According to r2SCAN, NbTcAl (P4/nmm, No. 129) has a minimum over directions of the r2SCAN phonon-limited resistivity ρ at 300 K of 11.40 uOhm cm, a resistivity anisotropy ρ_max/ρ_min (r2SCAN) of 12.02, a ρph(77 K) from Ziman's formula with r2SCAN of 1.90 uOhm cm, a phonon-limited temperature coefficient of resistivity α (r2SCAN, 300 K) of 0.382 % per K, a r2SCAN Drude scattering time τ at 300 K of 22.9 fs and a r2SCAN plasma frequency of 3.60 eV. According to r²SCAN+rVV10, Ag3TaTe2Se2 (Cmm2) has a calculated Kane energy at the minimum direct band gap of 0.00 eV. According to r2SCAN, V7W (Im-3m) has a density ρ of 8.23 g/cm^3, a formation energy ΔEcp relative to the most competing phases of 10 meV per atom, an atomization energy per atom of 5.10 eV atom⁻¹ and a total density of states (TDOS) at EF of 1.43 per eV per atom. At the r²SCAN, from the optical spectrum level, Zr2InN MAX phase shows an intraband plasma frequency of 3.73 eV.